Crystal; Symmetry; System; Method; Remark; Result
wurtzite AlN; P63mc; Mg on Al's site next to Mg on Al's site, charge 0, spin 1, about Cs symmetry, nucleus: N with 3 Al at 1.91 Å and 1 Mg at 2.29 Å, 3.2 Å from the atom with the most spin; HSE06 hybrid DFT; -; "¹⁴N A-tensor eigenvalue of smallest magnitude -6.83 MHz; ¹⁴N HFC principal value A_ii (second largest in magnitude) -7.39 MHz; largest-magnitude principal value of the ¹⁴N hyperfine tensor 39.5 MHz; part of the ¹⁴N hyperfine constant a_iso due to core-electron spin polarization -15.6 MHz"
bare Cu(111); -; "reaction F* + SiF3* → SiF4 (ligand's removal by a reducing agent's fragment; following SiF4 → SiF3* + F*; the grafted Si is bonded to two Cu of the surface), 0.88 nm² cell"; transition-state theory on rev-vdW-DF2//r²SCAN+rVV10; not checked against measurements; "log10 of k in 1/s for the activated step at a temperature of 100 °C 8.9; log10 of k in 1/s for the activated step at a temperature of 200 °C 9.6; log10 of k in 1/s for the activated step at a temperature of 300 °C 10.1; log10 of k in 1/s for the activated step at a temperature of 400 °C 10.4"
wurtzite InN; P63mc; Si on In's site, charge +1, no free-carrier scattering, averaged over directions; r²SCAN + T-matrix and Boltzmann transport; "this method missed its lab check on dopants that give free carriers; the defect's scattering is probably a little low"; "κ_lat(300 K) at a defect concentration of 1×10¹⁷ cm⁻³ 117 W m⁻¹ K⁻¹; κ_L at 300 K with 1 × 10¹⁸ defects/cm³ 115 W m⁻¹ K⁻¹; phonon contribution to the thermal conductivity at 300 K with 1 × 10¹⁹ defects per cm³ 100 W m⁻¹ K⁻¹; lattice thermal conductivity (LTC) with 1 × 10^20 defects/cm^3 at T = 300 K 60.0 W m⁻¹ K⁻¹; phonon thermal conductivity at 300 K and a defect density of 1 × 10²¹ cm⁻³ 22.5 W m⁻¹ K⁻¹"
reaction Ru(acac)2(CO)2* + H* → Ru(acac)(CO)2* + Hacac* on Ru(10-15) precovered with 8.9 H per nm²; -; 1.69 nm² cell, Hacac: acetylacetone (enol), acac: acetylacetonate; harmonic transition-state theory on rev-vdW-DF2; "this method missed its lab check on clean surfaces' barriers; DFT didn't follow the whole path; may be too fast, as any rise to the separated fragments isn't counted"; "base-10 logarithm of the per-site forward rate constant in s⁻¹ at 200 °C and unit coverages 1.9; base-10 logarithm of the per-site forward rate constant in s⁻¹ at 300 °C and unit coverages 4.0; base-10 logarithm of the per-site forward rate constant in s⁻¹ at 400 °C and unit coverages 5.5"
aminated monoclinic HfO2(001) with 3.8 bridging NH2 and 3.8 bridging OH per nm²; -; those unreacted N-H bonds that were held in place (4 per cell) around the step N-H* + MoO2Cl2 → N-MoO2Cl* + HCl, 1.1 nm² per periodic cell; finite-field PBEsol; "not checked against measurements; the product may have lower forms; each bond is taken as a local mode"; total IR intensity of their stretching modes after the reaction step (electric field normal to the surface) 11 km/mol
amorphous In-Ga-Zn-O (In:Ga:Zn = 1:4:1); -; "O atom (bonded to 1 In and 2 Ga; 2.93 Å from the defect) at an O vacancy holding two H (charge +2; as one H on metal and a hydroxyl; the missing O was bonded to 1 In, 1 Ga and 1 Zn; nearest metals Ga at 2.0 Å, In at 2.2 Å, Zn at 2.2 Å, Ga at 3.2 Å and Ga at 3.8 Å)"; r2SCAN meta-GGA; "not checked against measurements; a learned potential made the glass; without the cell's charged background, about 0.2 eV higher per unit of positive charge; with the core hole its sign may differ"; "initial-state O 1s core-level binding energy shift relative to the O average in the defect-free film 0.44 eV; O 1s binding energy shift without final-state effects, relative to the same atom in the absence of the defect 0.25 eV"
β-Si3N4(0001) with 6.0 NH2 and 6.0 NH per nm²; -; band of the less bonded N-H stretch of hydrogen-bonded NH2 bonded to Hf and Si (one mode per cell) at the reacting site after the step N-H* + HfCl4 → N-HfCl3* + HCl, 1.5 nm² cell; DFT (PBEsol); "not checked against measurements; the product may have lower forms; rough, from few k-points"; sum of the two in-plane components of the infrared intensity per cell 34 km/mol
amorphous indium zinc oxide with an atomic In:Zn ratio of 2:1; -; "In atom (neighbours O at 2.12, 2.13, 2.14 and 2.14 Å; H at 1.87 Å; nearest metal In at 3.13 Å; 1.87 Å from the defect) at interstitial H (charge -1; as H on metal; nearest metals In at 1.9 Å, In at 2.0 Å, Zn at 2.5 Å, Zn at 2.8 Å and In at 3.0 Å)"; HSE06 on r²SCAN geometries; "such values missed their lab check, which had only other elements; a learned potential made the glass; usually not the lowest form at this charge"; "C_Q(¹¹⁵In) 174 MHz; asymmetry η_Q of the quadrupole coupling tensor 0.86"
interstitial O in amorphous InGaZnO4 (cooled at 270 K/ps); -; at a site where it rests at charge 0 as a peroxide ion, with O bonded to Zn at 2.00 Å, In at 2.09 Å, and O bonded to In at 2.12 Å, Zn at 2.27 Å, Zn at 2.32 Å; HSE06 (relaxed in HSE06); "a learned potential made the glass; not checked against measurements, and a related check on crystals missed; one site in one model; includes a lasting rearrangement of the glass"; effective Hubbard correlation energy U of the defect 0.28 eV
solid Hf(C5H5)2(CH6B)Cl (CH6B has SMILES [BH3-]C); -; hypothetical P21/c molecular crystal with 8 formula units in the primitive cell, packing taken from the Zr analog; PBE0-D4//rev-vdW-DF2; the same calculation in rev-vdW-DF2 missed its lab check on differences between like compounds; "sublimation energy at 0 K without ZPE 101.5 kJ mol⁻¹; enthalpy of sublimation at 298 K, estimated as the static sublimation energy minus 2RT 96.6 kJ mol⁻¹; D4 dispersion contribution to the static sublimation energy 93.3 kJ mol⁻¹"
alpha-quartz SiO2; P3221; C on Si's site next to interstitial K, in its lowest form at each charge; r2SCAN meta-GGA; "the supercell may bias an open shell's anisotropy; not checked against measurements"; "slope of the defect formation energy versus biaxial strain in the (001) plane (tensile positive) for charge state 0 -187 meV/%; strain derivative of the defect formation energy for uniaxial stress along [100] (tensile strain positive), charge state 0, minimum over defect orientations -96 meV/%; highest slope of formation energy vs. tensile strain among defect orientations, uniaxial stress along [100], charge 0 -62 meV/%"
single carbon atom on the clean, distorted (100) face of cubic TaN; -; -; rev-vdW-DF2; "not checked against measurements; the adatom is metastable, as it's lower once it enters or rearranges the surface; a soft, vacancy-free slab, unlike the real crystal"; adsorption energy relative to the free atom (negative = bound) -7.208 eV
Si3H8* → SiH3SiHSiH3* + H* step on IrSi(011) with Si termination, axes b < a < c, and 8.9 Cl per nm² preadsorbed; -; slab cell with a surface area of 1.57 nm²; harmonic transition-state theory on RPBE//rev-vdW-DF2; the layer rearranges into a higher form than its reference, and a lower one may exist; base-10 logarithm of the per-site reverse rate constant in s⁻¹ at 300 °C and unit coverages 3.5
W5Si3; I4/mcm; W5Si3 structure, under uniaxial tensile stress along [110]; DFT (PBEsol); past the first instability in r2SCAN; "Cauchy stress at 12.5% tensile strain 27.0 GPa; Cauchy stress at 15% tensile strain 27.7 GPa; Cauchy stress at 17.5% tensile strain 27.6 GPa; Cauchy stress at 20% tensile strain 26.8 GPa"
bixbyite In2O3; Ia-3; pair made of a C atom occupying an O lattice site and a Ti atom occupying an In lattice site, charge +2, spin 1/2, on the In site with 6 O at a mean 2.19 Å, about C1 symmetry, nucleus: O with 1 C at 1.37 Å and 1 Ti at 2.00 Å, 1.37 Å from the atom with the most spin; PBEsol on HSE06 geometries; -; "isotropic hyperfine interaction with the oxygen-17 nucleus -8.01 MHz; electron–nuclear dipolar coupling constant T for ¹⁷O (A∥ = A_iso + 2T) -28.0 MHz; eQV_zz/h at the ¹⁷O nucleus -5.12 MHz; spin-up minus spin-down electron count in the atom's Voronoi cell 0.174 electrons"
antipolar orthorhombic (Pbca) ZrO2 with Al on 12.5% of the cation sites and compensating vacancies on 3.12% of the O sites; -; clamped to the polar phase's (111) plane at 0% biaxial strain, in its own lowest orientation, one quasi-random Zr28Al4O62 cell; DFT-LDA; "not checked against measurements; the polar phase is strongly distorted"; energy referenced to the polar Pca21 film 27.4 meV per formula unit
gaseous Ru(CO)2(N2); -; name: dicarbonyl(dinitrogen)ruthenium; binary-encounter-Bethe (BEB) theory on G0W0 levels//ωB97X-D3(BJ); not checked against measurements; "total EI cross section (50 eV) 15.0 Å²; total EI cross section (70 eV) 16.2 Å²; total EI cross section (100 eV) 16.1 Å²; total EI cross section (200 eV) 13.4 Å²; total EI cross section (500 eV) 8.21 Å²; total EI cross section (1000 eV) 5.06 Å²"
cubic Sc2O3; Ia-3; pair made of a Mg atom occupying a Sc lattice site and a H interstitial, charge-state-specific ground-state geometry; HSE06 hybrid DFT; "the pair may not be bound; its two charges lie on unlike sites or axes; not checked against measurements"; "thermodynamic transition level ε(0/-2) relative to the valence band maximum at a hydrostatic volumetric strain of -1.5% 4.203 eV; thermodynamic transition level ε(0/-2) relative to the valence band maximum at a hydrostatic volumetric strain of +1.5% 4.146 eV; E_v-referenced 0/-2 charge-state transition energy at -2% biaxial strain in the (001) plane, most favourable orientation 4.199 eV; E_v-referenced 0/-2 charge-state transition energy at +2% biaxial strain in the (001) plane, most favourable orientation 4.066 eV; thermodynamic transition level (0/-2) relative to the valence band maximum, uniaxial stress along [110] giving -1% strain, energetically preferred orientation 4.176 eV; thermodynamic transition level (0/-2) relative to the valence band maximum, uniaxial stress along [110] giving +1% strain, energetically preferred orientation 4.150 eV"
aqueous [VOF3(HF)(H2O)] + e⁻ = [VF4(OH)(H2O)]⁻; -; -; ωB97M-V/SMD//B3LYP-D4 with no outer waters and a literature proton hydration energy; "this method missed its lab check; the method's mean absolute error on like measurements is 0.49 V"; standard-state reduction potential referenced to SHE 1.42 V
substitutional K on the W site in amorphous WN; -; site average; PBEsol on r²SCAN geometries; "not checked against measurements; a learned potential made the glass; only 1 site gave a value; sites were chosen for an easy hop of the host's atom"; E_b(solute–V_W), neighbouring pair, positive for attraction 0.83 eV
gas-phase abstraction Rh(acac)(cod) + CH3 → Rh(CH3C(O)CHC(CH2)O)(cod) + CH4; -; acac: acetylacetonate, cod: 1,5-cyclooctadiene; r²SCAN-D4//ωB97X-D3(BJ); the same calculation in ωB97M-V missed its lab check on activation energies; ΔH‡(298 K) relative to separated reactants on the doublet surface 21.8 kJ mol⁻¹
gaseous GaMe2(OPh); -; name: dimethyl(phenoxo)gallium; binary-encounter-Bethe (BEB) theory on G0W0 levels//ωB97X-D3(BJ); this method missed its lab check; peak total electron-impact ionisation cross-section 25.4 Å²
clean tungsten (110) surface; -; ordered monolayer of the carboxylic acid C7H5F9O2 (R-COOH → RCOO* + ½ H2, R = 1H,1H,2H,2H-perfluorohexyl), packing density 2.83 molecules/nm², 1 per supercell; r²SCAN+rVV10 on rev-vdW-DF2 geometries; "this kind of calculation missed its lab check; such changes were mostly too negative; a carboxylate has bent over, and binds through its carbon too"; Φ_coated − Φ_uncoated -0.10 eV
the aqueous cleavage of the Si-O bond of Si(OH)3-OC2H5 (a cluster model of deposited SiO2) by HF; -; 3 further explicit waters, etchant at 1 mol/L, an alternative to the lowest path found, associative path; r²SCAN-D4/SMD//B3LYP-D4; this method missed its lab check; overall free-energy barrier ΔG‡ (25 °C, largest climb from the reactants or any earlier minimum) 58.1 kJ mol⁻¹